* LiGaS2 (space group I-42d): PET-MAD-S 1.6+D3(BJ) (machine-learned potential) formation energy -1.28 eV/atom
* (10-10) Sc2Au4ZnGa surface (space group R-3m), 4.0 Å thick film: HSE06 DOS within ~0.2 eV of EF 0.432 states/eV per atom
* (010) LaPd2Sn2 surface (space group C2/m), 3.4 Å thick film: PBEsol surface formation energy 1.37 J/m²
* Sc4RuZnGa2 (space group R-3m), Ir substituting for Ru, 1 in 4: HSE12s DOS within ~0.4 eV of EF 0.357 states/eV per atom